Q: What does WC give for the P_Te defect in AgGaSeTe (I2₁2₁2₁) (1/8 substitution) (remark: doubtful: it includes the strain energy of another functional's geometry)?
A: The ΔE_sub is 0.74 eV.